Simulation summary

[harmonic transition-state theory on RPBE//rev-vdW-DF2] decomposition of adsorbed Si₃H₈ to adsorbed SiH₃SiH₂SiH₂ and adsorbed H on silicon-terminated HfSi(210) (indexed with b < c < a) (remark: an adsorbate has partly split): 200 °C forward rate constant, log10(k/s⁻¹) = 10.6, 300 °C forward rate constant, log10(k/s⁻¹) = 11.1, 400 °C forward rate constant, log10(k/s⁻¹) = 11.5, lg(k_rev/s⁻¹) at 300 °C, site-normalised, unit coverages = 9.1
[DD-r²SCAN] 4H-SiC, B atom occupying a Si lattice site next to a C antisite on the Si site (B_Si–C_Si), ground-state configuration in each charge state (remark: not checked against measurements): (1+/0) charge transition level above the VBM = 0.38 eV, rate of change with pressure of ET − EV for the (+1/0) level = -3 meV/GPa, pressure coefficient of EC − ε(+1/0) = 6 meV/GPa
[r²SCAN+rVV10] otherwise H-saturated Si(111) surface, band of the bend of SiH bonded to three Si (2 modes per cell) at the reacting site after the step BH3(g) → BH2* + H* (at two neighbouring top atoms (bare Si and bare Si)), in-plane cell area of 1.2 nm² (remark: not checked against measurements; the product may have lower forms): IR intensity per cell from the dynamic dipole normal to the surface = 0.0 km/mol
[harmonic transition-state theory on r²SCAN+rVV10//rev-vdW-DF2] reaction Ti(CH3)Cl3* → TiCl3* + CH3* on Al-terminated γ-TiAl(110) precovered with 6.6 C2H5 per nm², in-plane cell area 1.37 nm² (remark: the same calculation in rev-vdW-DF2 missed its lab check on clean surfaces' barriers; the barrier may be far too high, as the path may not begin at the reactant's lowest pose; the surface itself rearranges; the energy of spin polarization is rev-vdW-DF2's; the layer rearranges into a higher form than its reference, and a lower one may exist; may include a further rebuilding of the surface; the slab's lower magnetic state isn't used; may be too fast, as any rise to the separated fragments isn't counted): base-10 logarithm of the reaction probability per incident gas molecule at 300 °C, if not blocked by the layer = -28.7
[HSE06 on r²SCAN geometries] a-InGaO (In:Ga = 1:5), O atom (bonded to 4 Ga; to 3 Ga without the defect; 3.64 Å from the defect) at an O vacancy holding one H (charge -1; as H on metal; the missing O was bonded to 3 Ga; nearest metals Ga at 1.9 Å, Ga at 2.1 Å, Ga at 2.2 Å, Ga at 3.2 Å and Ga at 3.3 Å) (remark: such values missed their lab check; a learned potential made the glass; metals trap two of the electrons, and in HSE06 such forms are almost never as stable as charge +1; the sign means little, as η is near 1): C_Q (e²qQ/h) of ¹⁷O = -1.87 MHz
[ωB97X-D3(BJ)] gaseous CoCp(CO)(N2)⁻, doublet, in loosely held pieces, anion of: carbonyl(cyclopentadienyl)(dinitrogen)cobalt: Hirshfeld charge on Co = -0.08 e, unpaired spin population on cobalt from Hirshfeld analysis = 1.31
[r²SCAN+rVV10//rev-vdW-DF2] MoO₂Cl₂* scission to MoO₂Cl* + Cl* on Si-terminated Mo₃Si (110) precovered by 7.4 Cl nm⁻², in-plane cell area 1.35 nm² (remark: the same calculation in rev-vdW-DF2 missed its lab check on clean surfaces' barriers; the layer rearranges into a higher form than its reference, and a lower one may exist; the barrier may be too high, as the path starts above the reactants' lowest state; the saddle is mainly another motion than the bond's breaking): activation barrier relative to the adsorbed reactant = 1.68 eV
[rev-vdW-DF2//r²SCAN+rVV10] initially clean (100) surface of NbN after 5.2 N per nm² have each been replaced by 3 Cl, reaction N(surface) + 3 HCl(g) → 3 Cl(surface) + NH3(g), surface area of 0.78 nm² per cell (remark: not checked against measurements; a rebuilt layer, which a real surface needn't reach; the slab may be too thin): mean reaction energy between zero coverage and this coverage = -2.10 eV, mean reaction energy between 2.6 nm⁻² and this coverage = -1.01 eV